Calculations on the reaction Ga* + PMe3(g) → Ga(PMe3)* at a top Ga atom (originally bonded to 5 F) on GaF3(01-12) at its fivefold site (2.01 nm² cell) with rev-vdW-DF2//r2SCAN+rVV10 (remark: not checked against measurements) yield a reaction energy of the ligand's uptake of -2.37 eV.
With optB88-vdW//rev-vdW-DF2, we obtain for the reaction Co(tmeda)Cl2* → Co(CH3N(CH2)CH2CH2N(CH3)CH3)Cl2* + H* on Al/Co-terminated CoAl(110) (tmeda: tetramethylethylenediamine) (remark: this method puts whole depositions too far uphill) a reaction energy (each species adsorbed separately) of -0.41 eV.
With LAK, we obtain for tetragonal Rh-Hg compound RhHg2 (P4/mmm) (r²SCAN geometry) a product ρλ of resistivity and mean free path (constant mean free path, along a) of 14.8 ×10⁻¹⁶ Ω m², a product ρλ of resistivity and mean free path (constant mean free path, along c) of 18.8 ×10⁻¹⁶ Ω m² and a product ρλ of resistivity and mean free path (constant mean free path, from the conductivity's mean over directions) of 15.9 ×10⁻¹⁶ Ω m².
With transition-state theory on r2SCAN+rVV10, we obtain for the reaction Si-H + HF → Si-F + H2 of one molecule with one Si-H bond in hydrogenated amorphous silicon carbide (SiC:H) with 42% H (modelled as Si40C44H60) (at one 1.48 Å bond picked as typical, with the attacked Si bonded to 1 H and 3 C, and the leaving H to 1 Si) (remark: not checked against measurements; the glass is a bond-switching model; no tunnelling or back reaction) a log10 of the prefactor in s⁻¹ (including the zero-point term, 900 °C) of 12.3.
With DFT (r2SCAN), we obtain for an O atom (bonded to 2 In and 2 Zn at 1.86 to 2.22 Å) in melt-quenched amorphous InGaZnO4 (quench rate 3 K/ps) (no defects, quench #2) (remark: such values missed their lab check; a learned potential made the glass) a quadrupole coupling C_Q of ¹⁷O of -2.40 MHz and a field-gradient asymmetry η of 0.70.
With RPBE-D3//r2SCAN+rVV10, we obtain for Hf(OEt)4 adsorbed on α-cristobalite SiO2(101) with 4.9 single silanols per nm² (0.61 intact molecules per nm²) (remark: the same calculation in r2SCAN+rVV10 missed its lab check; counts from the monomer, though the vapour can be largely dimers; at best metastable, as a reacted form is lower in r2SCAN+rVV10) an adsorption energy (negative if bound) of -1.24 eV.
Calculations on Ir (fcc) Σ=5 symmetric tilt GB, GB plane (310), rotation axis [001] with DFT-PBEsol (remark: not checked against measurements) yield a work of separation of 5.27 J/m².
With HSE06 (relaxed in HSE06), we obtain for interstitial O in amorphous In-Ga-Zn oxide (In:Ga:Zn = 1:4:1) (at a site where it rests at charge 0 as a peroxide ion, with O bonded to Ga at 1.89 Å, In at 2.11 Å, and O bonded to Ga at 1.94 Å, Zn at 2.10 Å, Fermi level at the conduction band minimum, against ½O2) (remark: a learned potential made the glass; not checked against measurements, and a related check on crystals missed; one site in one model) a formation energy (charge 0) of 1.08 eV, a formation energy (charge -1) of -0.14 eV and a formation energy (charge -2) of -1.61 eV.
Calculations on the initial uptake of MoO2Cl2 after the inhibitor aniline (100 Pa; a layer with a one-molecule gap in each cell wherever it stays) on bare Mo(110) versus 4H-SiC(0001), with one OH on each top Si atom (at 10 Pa precursor) with transition-state theory on rev-vdW-DF2//r2SCAN+rVV10 (no better than guessing on published processes) (remark: this method missed its lab check on sticking probabilities; first steps on ideal surfaces, not a film's selectivity; this approach missed its lab check on selectivity; uptake on Mo(110) may be too high; uptake on hydroxylated SiC is rough) yield a log10 of the uptake rate on Mo(110) over that on hydroxylated SiC (250 °C) of 9.8, a log10 of the uptake rate on Mo(110) over that on hydroxylated SiC (400 °C) of 9.0 and a log10 of the uptake rate on Mo(110) over that on hydroxylated SiC (550 °C) of 8.4.
With ωB97M(2)//PBE0-D3(BJ), we obtain for the gas-phase reaction GeCl2(OMe2) → GeCl2 + Me2O (remark: not checked against measurements) a bond dissociation enthalpy at 298 K of 66.0 kJ/mol.
Calculations on the (012) surface of Ni2Si (Pnma) (outer planes as cut: Ni/Ni/Si/Si at depths of 0.0/0.1/0.3/0.5 Å, axes: 5.0 × 3.7 × 7.0 Å) with RPBE//rev-vdW-DF2 (remark: not checked against measurements) yield a work function of 4.64 eV. In the lab, Ni2Si (Pnma) shows a work function of 4.94 eV.
With HSE06+D3(BJ)//r2SCAN+rVV10, we obtain for monolayer WS2 with an adsorbed Ru_2 cluster (non-reacted adsorption configuration) (remark: the same calculation in r2SCAN+rVV10 missed its lab check; rests on an intact structure that is metastable against reacting with the surface; the program warned about an electronic state) an energy of the heaped or upright form less the flat-lying form of 0.94 eV.
With scalar-relativistic MP2, we obtain for an isolated neutral Si–Ti atom pair (most stable electronic state found, E = 0 for the dissociated atoms) (remark: not checked against measurements) an interaction energy (0.45 Å apart) of 921.7 eV, an interaction energy (0.5 Å apart) of 684.4 eV, an interaction energy (0.6 Å apart) of 408.8 eV, an interaction energy (0.7 Å apart) of 265.7 eV, an interaction energy (0.8 Å apart) of 176.1 eV and an interaction energy (1 Å apart) of 69.36 eV.
With DFT (r2SCAN), we obtain for an In atom (bonded to 6 O; 3.58 Å from the defect) at an O vacancy (charge 0; the missing O was bonded to 2 In and 2 Zn; nearest metals In at 1.5 Å, Zn at 1.9 Å, In at 2.6 Å, Zn at 3.0 Å and Zn at 3.0 Å) in amorphous indium zinc oxide with an atomic In:Zn ratio of 1:2 (remark: such values missed their lab check, which had only other elements; a learned potential made the glass) a quadrupole coupling C_Q of ¹¹⁵In of 122 MHz and a field-gradient asymmetry η of 0.81.
With HSE06 on r2SCAN geometries, we obtain for a Zn atom (bonded to 4 O; 1.86 Å from the defect) at an O vacancy (charge +2; the missing O was bonded to 4 Zn; nearest metals Zn at 1.9 Å, Zn at 2.3 Å, Zn at 2.3 Å, Zn at 2.6 Å and Zn at 3.1 Å) in amorphous indium zinc oxide with an atomic In:Zn ratio of 1:5 (remark: such values missed their lab check; a learned potential made the glass) a quadrupole coupling C_Q of ⁶⁷Zn of -37.2 MHz.
Calculations on the etch step CH3F(g) → CH3 (on 1 O) + F (on 1 Hf) (CH3F breaking its C-F bond) on bare a-HfO2 slab (1.19 nm² supercell) with transition-state theory on HSE06-D3(BJ)//r2SCAN+rVV10 (remark: not checked against measurements; one patch of a glass that a learned potential made) yield a log10 of the rate of crossing the barrier in s⁻¹ (from the gas at 1 Torr, per free site, 250 °C) of -1.6, a log10 of the rate of crossing the barrier in s⁻¹ (from the gas at 1 Torr, per free site, 600 °C) of -0.1, a log10 of the rate constant of crossing the barrier in s⁻¹ (from the adsorbed state, 25 °C) of -8.2, a log10 of the rate constant of crossing the barrier in s⁻¹ (from the adsorbed state, 250 °C) of 0.5 and a log10 of the rate constant of crossing the barrier in s⁻¹ (from the adsorbed state, 600 °C) of 5.2.
With harmonic transition-state theory on rev-vdW-DF2, we obtain for the dissociation of adsorbed CHCN into adsorbed CH and CN on the Si-terminated NiSi2(111) surface (remark: this method missed its lab check on barriers) a log10 of the forward rate constant in s⁻¹ (200 °C) of -5.9, a log10 of the forward rate constant in s⁻¹ (300 °C) of -2.6, a log10 of the forward rate constant in s⁻¹ (400 °C) of -0.3 and a log10 of the backward rate constant in s⁻¹ (300 °C, per site at unit coverages) of 3.8.
Calculations on a single Al adatom on Si(111), with one H on each top Si atom with transition-state theory on rev-vdW-DF2 with r2SCAN+rVV10's prefactor (remark: the same calculation in r2SCAN+rVV10 missed its lab check on barriers; the adatom is only metastable, as it can react with the surface; only a scale, as the barrier is under 3 kT) yield a rate per path of hopping in the easiest direction (25 °C) of 1.1e+11 s⁻¹, a rate per path of hopping in the easiest direction (100 °C) of 2e+11 s⁻¹, a rate per path of hopping in the easiest direction (250 °C) of 4e+11 s⁻¹ and a rate per path of hopping in the easiest direction (400 °C) of 5.9e+11 s⁻¹.
With DFT (r2SCAN), we obtain for fluorine replacing nitrogen adjacent to fluorine replacing nitrogen in wurtzite GaN (P6_3mc) (charge +2, atom: Ga with 2 N at 1.92 to 1.93 Å, 1 F at 2.03 Å and 1 Ga at 2.45 Å, 1.6 Å from the defect) a Bader charge of Ga (ground state) of 1.16 e and a change in the Bader charge of Ga (from the perfect crystal) of -0.45 e.
Calculations on the BH + Br⁻ channel of DEA to gaseous BHBr with PBE0-D3(BJ)//ωB97X-D3(BJ) (remark: not checked against measurements) yield a thermochemical threshold energy at 0 K of 0.74 eV.
Calculations on a single Al atom on a free-standing 1H-MoS2 sheet one layer thick, with one S vacancy on its upper face, stretched 6% biaxially (where the adatom comes to rest from above, 2D periodic sheet model with 80 atoms) with HSE06+rVV10 on r2SCAN+rVV10 geometries yield a highest filled level relative to the vacuum (on the atom's side) of -6.00 eV and a lowest empty level relative to the vacuum (on the atom's side) of -5.67 eV.
Calculations on the reaction Ti(N(CH3)2)3(Cp)* → Ti(cyclo[CCHCHCHCH])(N(CH3)2)3* + H* on Si-terminated C54-TiSi2(111) with harmonic transition-state theory on rev-vdW-DF2 (remark: this method missed its lab check on barriers; the surface itself rearranges; no saddle, as the path falls straight to the products) yield a log10 of the forward rate constant in s⁻¹ (200 °C) of 2.6, a log10 of the forward rate constant in s⁻¹ (300 °C) of 4.2, a log10 of the forward rate constant in s⁻¹ (400 °C) of 5.4, a log10 of the backward rate constant in s⁻¹ (300 °C, per site at unit coverages) of 3.9 and a log10 of the reaction probability per collision from the gas (300 °C) of -6.1.
Calculations on an isolated neutral Ne–Ir atom pair (most stable electronic state found, E = 0 for the dissociated atoms) with scalar-relativistic PBE0 (remark: not checked against measurements; lacks spin-orbit coupling, which matters here) yield an interaction energy (2.6 Å apart) of 0.145 eV and an interaction energy (2.8 Å apart) of 0.068 eV.
With PBEsol ΔSCF on r2SCAN geometries, we obtain for a Zr atom (bonded to 7 O at 1.99 to 2.52 Å; 3.1 Å into the orthorhombic Hf0.5Zr0.5O2 from the electrode's outer plane that the polarization points towards) in a stack of orthorhombic Hf0.5Zr0.5O2 between W(001) electrodes with 6.0 more O per nm² (remark: atoms' shifts narrowly missed their lab check; one small model of the interface; the stack has a lower, rebuilt form; a final state screened by an electron from the metal, up to 1 eV under the poorly screened one; the oxide's binding energies are probably too high) a difference of the Zr 3d binding energy from that of gaseous ZrF4 (the solid's counted from the Fermi level, and the gas's from the vacuum level) of -9.40 eV.
With DFT (r2SCAN), we obtain for an O atom (bonded to 4 In; 3.21 Å from the defect) at an O vacancy (charge 0; the missing O was bonded to 4 In; nearest metals In at 1.9 Å, In at 2.1 Å, In at 2.2 Å, In at 2.6 Å and In at 3.6 Å) in amorphous indium gallium oxide with an atomic In:Ga ratio of 2:1 (remark: such values missed their lab check; a learned potential made the glass; it may ionize in a larger cell; the sign means little, as η is near 1) a quadrupole coupling C_Q of ¹⁷O of 1.78 MHz and a field-gradient asymmetry η of 0.99.
With r2SCAN+rVV10, we obtain for an F atom (bonded to Si; F-Si 1.61 Å) of intact adsorbed SiF4 on Mo(110)-(2×1) with 0.5 ML of O in threefold hollow sites (adsorbate coverage of 0.89 per nm²) (remark: partly dissociated, with a bond stretched by over 18%; at best metastable, as a reacted form is lower) a height above the adsorbate-free surface's top heavy atom of 2.2 Å.
With PBEsol ΔSCF on r2SCAN+rVV10 geometries, we obtain for a C atom (in C8H24N4Ta; bonded to 3 H and N; C-N 1.46 Å) of reacted Ta(NMe2)5 (split into C8H24N4Ta (on W) and C2H6N (on W)) on bare W(110) slab (adsorbate coverage of 0.88 per nm²) (remark: its lab check passed, but had no case like this; other products may be lower) a core-level C 1s binding energy (from the Fermi level, calibrated to one measured line) of 285.49 eV.
Calculations on the reaction N-H* + Hf(NMe2)4 → N-Hf(NMe2)3* + HNMe2 (Hf(NMe2)4 = tetrakis(dimethylamido)hafnium) at a full inhibitor layer of 1,2,4-triazole (bound by triazole + NH2* → C2H2N3* + NH3; 3.4 per nm²), less one molecule per cell, on amorphous Si3N4 surface with 4.3 NH2 nm⁻² and 4.3 NH nm⁻² (1.16 nm² slab cell, gas phase at 10 Pa) with transition-state theory on r2SCAN+rVV10 (remark: not checked against measurements; its edge-sharing tetrahedra may be unusually reactive; one patch of a glass that a learned potential made; the slab has a lower form; with estimated vibrations) yield a log10 of the net rate per site in s⁻¹, ignoring competing reactions (150 °C) of -4.4, a log10 of the net rate per site in s⁻¹, ignoring competing reactions (250 °C) of -4.8 and a log10 of the net rate per site in s⁻¹, ignoring competing reactions (350 °C) of -5.0.
With RPBE on rescaled rev-vdW-DF2 geometries, we obtain for Pt substituting for one Al atom at a depth of 4.3 Å in Al/Rh-terminated RhAl(110) (remark: the same calculation in rev-vdW-DF2 missed its lab check on pure metals) a substitution energy (Pt taken from solid Pt, Al returned to solid Al) of 2.59 eV.
With DFT (r2SCAN), we obtain for an H atom (neighbours In at 1.86 Å (which has 4 O), In at 2.01 Å (5 O); nearest O at 2.75 and 2.77 Å) at an O vacancy holding two H (charge +1; as two H on metals; the missing O was bonded to 2 In, 1 Ga and 1 Zn; nearest metals In at 2.1 Å, In at 2.1 Å, Ga at 2.3 Å, Zn at 2.8 Å and Ga at 3.3 Å) in a-In–Ga–Zn–O with cation ratio In:Ga:Zn = 3:1:2 (remark: a learned potential made the glass; this form is never the stable one in HSE06) an isotropic ¹H hyperfine coupling of 2.6 MHz, a principal ¹H hyperfine value (smallest in size) of 0.6 MHz, a principal ¹H hyperfine value (middle in size) of 1.1 MHz and a principal ¹H hyperfine value (largest in size) of 6.1 MHz.
Calculations on the reaction (CH3)3CNH2* + O* → CH3C(CH2)(CH3)NH2* + OH* on Ru(0001) with r2SCAN+rVV10//rev-vdW-DF2 (remark: the same calculation in rev-vdW-DF2 missed its lab check) yield an activation barrier from the separately adsorbed reactants of 1.55 eV.
With scalar-relativistic r2SCAN, we obtain for an isolated neutral N–Ru atom pair (lowest-energy spin-unrestricted solution found) a net number of unpaired spins (0.45 Å apart) of 1, a net number of unpaired spins (0.5 Å apart) of 1, a net number of unpaired spins (0.6 Å apart) of 1, a net number of unpaired spins (0.7 Å apart) of 1, a net number of unpaired spins (0.8 Å apart) of 1 and a net number of unpaired spins (0.9 Å apart) of 1.